Simulation summary

We ran r2SCAN, against HSE06's band edges on lithium substituting for beryllium (Li_{Be}) in Be3Te2IBr (I-42d, No. 122) and found that its defect acceptor level above the valence band edge is 0.62 eV and its energy separation between the deepest defect level and the nearest band edge is 0.62 eV.
We ran r2SCAN+rVV10, against HSE06's band edges on interstitial H in Ca2BiF (P21/c) and found that its defect acceptor level above the valence band edge is 0.63 eV and its energy separation between the deepest defect level and the nearest band edge is 0.63 eV.
When Sc on Zr's site in Zr2ON2 (Iba2) is calculated with r2SCAN, against HSE06's band edges, the defect acceptor level above the valence band edge is 0.22 eV and the energy separation between the deepest defect level and the nearest band edge is 0.22 eV.
When selenium substituting for bromine (Se_{Br}) in InMgBr3 (Pnma, No. 62) is calculated with r2SCAN+rVV10, against HSE06's band edges, the defect acceptor level above the valence band edge is 1.15 eV and the energy separation between the deepest defect level and the nearest band edge is 1.15 eV.